HSE06 hybrid DFT gives Si incorporated on the Ga sublattice in TiNb6Ga (Amm2, No. 38) (1 out of 4) (remark: doubtful: it includes the strain energy of another functional's geometry) a substitution energy E_sub of -0.35 eV.

HSE06 hybrid DFT predicts that As incorporated on the N sublattice (next to 4 Al) in Ga2Al3N4P (I-4m2, No. 119) (1 out of 20) has a substitution energy E_sub of 3.81 eV.